DFT results

Crystal	System	Functional	Remark	¹⁷O quadrupole coupling C_Q (eQV_zz/h) [MHz]
low-density amorphous InGaZnO4 (5.24 g/cm³)	O atom (bonded to 1 In, 1 Ga and 1 Zn at 1.84 to 2.07 Å), quenched, defect-free, sample ID 8	HSE06 on r2SCAN geometries	such values missed their lab check; a learned potential made the glass	4.90